Computed values

[ωB97M-V/SMD//B3LYP-D4] second reaction intermediate of Zr-O bond breaking in the wet etching of ZrO2 by aqueous HF2⁻ (cluster model Zr(OH)3-OZr(OH)3), 4 further explicit waters, etchant at 1 mol/L, a path on which the metal first binds the new group; at this point: with the bond whole and a new group other than water on the metal: Zr-O Wiberg bond order (bond to the leaving group) = 0.48, IAO partial charge of the central Zr = 1.81 e, q_IAO(leaving O) = -0.83 e